DFT results

Crystal & Symmetry & Case & Theory & Remark & A_iso(¹⁷⁷Hf) [MHz] & ¹⁷⁷Hf dipolar HFC A_dip (A∥ = A_iso + 2A_dip) [MHz] \\
\hline
monoclinic HfO2 & P21/c & N on O's site next to Ta on Hf's site, charge +1, spin 1/2, on the O site with 3 Hf at a mean 2.08 Å, about C1 symmetry, nucleus: Hf with 6 O at 2.05 to 2.24 Å and 1 N at 2.16 Å, 2.16 Å from the atom with the most spin & r2SCAN on HSE06 geometries & hardly checked against measurements for such a metal; this charge is never the stable one; the isotropic part lacks core polarization & -22.0 & 1.19 \\